First-principles data

According to HSE06, AgCdCuS2Se2Sn in P1 has a mh* (harmonic average over directions) of 0.307 mₑ and an alloy formation enthalpy from the I-4 parent compounds AgCuCdSnSe4 and AgCuCdSnS4 of 2.585 meV/atom.